First-principles data

gas-phase dissociative electron attachment e⁻ + GeMe2Br → GeMeBr⁻ + CH3 by r²SCAN-D4//ωB97X-D3(BJ) (remark: not checked against measurements) → thermochemical threshold at 0 K 0.47 eV
gas-phase dissociative electron attachment e⁻ + GeMe3(SiCl3) → GeMe2(SiCl3) + CH3⁻ by PBE0-D3(BJ)//ωB97X-D3(BJ) (remark: not checked against measurements) → thermochemical threshold at 0 K 3.32 eV
the gas-phase dissociative ionization e⁻ + CdI → Cd⁺ + I + 2 e⁻ by PBE0-D3(BJ)//ωB97X-D3(BJ) (remark: not checked against measurements) → thermochemical threshold at 0 K 9.90 eV
reaction TaO(OH)3(g) + e⁻ → TaO(OH)2⁻(g) + OH(g) by PBE0-D3(BJ)//ωB97X-D3(BJ) (remark: not checked against measurements) → thermochemical threshold at 0 K 4.34 eV
gas-phase electron-impact dissociative ionization e + CH2FCH=CH2 → CHFCHCH2⁺ + H + 2e, parent molecule: 3-fluoropropene by ωB97M-V//ωB97X-D3(BJ) → thermochemical threshold at 0 K 11.32 eV
gas-phase dissociative ionization e⁻ + ZnEt(NEtMe) → Zn(NEtMe) + C2H5⁺ + 2 e⁻ by ωB97M-V//ωB97X-D3(BJ) (remark: not checked against measurements) → thermochemical threshold at 0 K 11.01 eV
ion-pair production in the gas phase (e + SiCl3(SH) → SiCl2(SH)⁺ + Cl⁻ + e) by CCSD(T)//ωB97X-D3(BJ) (remark: not checked against measurements) → thermochemical threshold at 0 K 8.48 eV
the gas-phase dissociative ionization e⁻ + Zr(NCO)(OMe)3 → Zr(OMe)3 + NCO⁺ + 2 e⁻ by PBE0-D3(BJ)//ωB97X-D3(BJ) (remark: not checked against measurements) → thermochemical threshold at 0 K 16.90 eV
the gas-phase dissociative ionization e⁻ + AlH3(NMe3) → AlH2(NMe3)⁺ + H + 2 e⁻ by CCSD(T)//ωB97X-D3(BJ) (remark: not checked against measurements) → thermochemical threshold at 0 K 8.99 eV
gas-phase DEA reaction SiH2FBr + e⁻ → SiH2Br + F⁻ by PBE0-D3(BJ)//ωB97X-D3(BJ) (remark: not checked against measurements) → thermochemical threshold at 0 K 3.03 eV
gas-phase DEA channel Nb(NH2)3 + e⁻ → Nb(NH2)2 + NH2⁻ by r²SCAN-D4//ωB97X-D3(BJ) (remark: not checked against measurements) → thermochemical threshold at 0 K 3.23 eV
gas-phase dissociative ionization e⁻ + Ta(NtBu)(OH)3 → Ta(NtBu)(OH)2 + OH⁺ + 2 e⁻ by r²SCAN-D4//ωB97X-D3(BJ) (remark: not checked against measurements) → thermochemical threshold at 0 K 18.37 eV
CI⁺ + I + 2e⁻ channel in electron ionization of gaseous CI2 by r²SCAN-D4//ωB97X-D3(BJ) → thermochemical threshold at 0 K 10.86 eV
gas-phase reaction e + Rh(CO)2 → CO⁺ + Rh(CO) + 2e by ωB97M-V//ωB97X-D3(BJ) (remark: not checked against measurements) → thermochemical threshold at 0 K 15.45 eV
the gas-phase dissociative ionization e⁻ + WF5(OH) → WF4(OH)⁺ + F + 2 e⁻ by PBE0-D3(BJ)//ωB97X-D3(BJ) (remark: not checked against measurements) → thermochemical threshold at 0 K 13.17 eV
gas-phase dissociative ionization e⁻ + HfCl3(OSiMe3) → HfCl2(OSiMe3) + Cl⁺ + 2 e⁻ by r²SCAN-D4//ωB97X-D3(BJ) (remark: not checked against measurements) → thermochemical threshold at 0 K 18.34 eV